Simulation summary

Ba₃Nb₂O₉Zr (space group P3̄m1)
functional: r2SCAN meta-GGA
N(E) within ~0.4 eV of EF: 0.239 states/eV per atom

Nb₂PtV₂ (space group Pm), Pm order with 52% unlike pairs
functional: AM05
N(E) within ~0.4 eV of EF: 1.131 states/eV per atom

S₂Se₆Sn₃Ta (space group P3m1), at 3 GPa
functional: mBEEF
N(E) within ~0.4 eV of EF: 0.179 states/eV per atom

Ge₄Hf₂Ni₄Ti (space group Immm), +1.6% uniaxial strain along [010], other dimensions held
functional: r2SCAN meta-GGA
N(E) within ~0.4 eV of EF: 0.417 states/eV per atom
energy relative to the unstrained structure: 2.913 meV atom⁻¹
applied uniaxial stress (σ > 0 for tension): 4.032 GPa

Al₂Ni₈P (space group Immm), +2.4% uniaxial strain along [100]
functional: r2SCAN meta-GGA
N(E) within ~0.4 eV of EF: 0.717 states/eV per atom
energy relative to the unstrained structure: 5.410 meV atom⁻¹
applied uniaxial stress (σ > 0 for tension): 6.580 GPa

AsBaMoO₆ (space group P312)
functional: DFT (PBEsol)
N(E) within ~0.4 eV of EF: 0.198 states/eV per atom
spin polarization P close to the Fermi level: 1.20 %
maximum local spin moment: 0.062 Bohr magnetons

TiPdGe (space group Pnma)
functional: DFT-LDA
N(E) within ~0.4 eV of EF: 0.453 states/eV per atom

C₁₄H₁₀N₄Se₄ (space group P1̄), at 1 GPa
functional: rVV10
N(E) within ~0.4 eV of EF: 0.131 states/eV per atom

WGa12 (space group Im-3), on the lattice of WAl12
functional: DFT (PBEsol)
N(E) within ~0.4 eV of EF: 0.317 states/eV per atom

TiPt9Cu2 (space group I4/mmm), I4/mmm order with 67% unlike pairs
functional: DFT (PBEsol)
N(E) within ~0.4 eV of EF: 0.908 states/eV per atom
energy per atom referenced to the P4/mmm atomic arrangement: 12.48 meV atom⁻¹

Ba₂Bi₄CaCu₄Sr (space group C2/m)
functional: DFT (PBEsol)
N(E) within ~0.4 eV of EF: 0.203 states/eV per atom
GH: 29.34 GPa
modulus of elasticity (Hill average): 72.57 GPa
isotropic Poisson ratio (VRH): 0.237
polycrystalline P-wave velocity: 3.356 km/s
shear sound speed (polycrystalline): 1.971 km/s

NpSi (space group P2₁/m), +4.5% biaxial strain in the (100) plane, other dimensions held
functional: PBEsol+SOC
N(E) within ~0.4 eV of EF: 2.254 states/eV per atom
maximum local spin moment: 3.153 Bohr magnetons
largest single-atom μ_orb (magnitude): 2.124 Bohr magnetons

Cu₁₂FeIn₃ (space group P4/mmm)
functional: DFT (PBEsol)
N(E) within ~0.4 eV of EF: 0.445 states/eV per atom
spin polarization P close to the Fermi level: -35.78 %
maximum local spin moment: 2.643 Bohr magnetons

Ca₃O₃Se₄Ta₂ (space group P6₃)
functional: r2SCAN meta-GGA
remark: doubtful: the average over energy may be far from the value at the Fermi level itself, and can even change the other way
N(E) within ~0.4 eV of EF: 0.261 states/eV per atom

Au3CuSn3 (space group R-3)
functional: DFT-LDA
N(E) within ~0.4 eV of EF: 0.351 states/eV per atom

NOZr₄ (space group I4₁md), -2% uniaxial strain along [001]
functional: DFT (PBEsol)
remark: doubtful: the average over energy may be far from the value at the Fermi level itself, and can even change the other way
N(E) within ~0.4 eV of EF: 0.496 states/eV per atom